DFT results

Crystal; Symmetry; System; Theory; Remark; Result
MoHfN2; P-6m2; neutral missing Hf atom, supercell of 32 atoms; DFT (PBEsol); -; "mean outward shift of the defect site's first shell of neighbours -0.026 Å; largest shift of a host atom 0.143 Å"
Hg2MgCdSTe3; Pm; -; PBE0; doubtful: it includes the strain energy of another functional's geometry; energy of mixing from CdHg3STe3 and CdMg3STe3 in the Pmm2 structure 6.590 meV/atom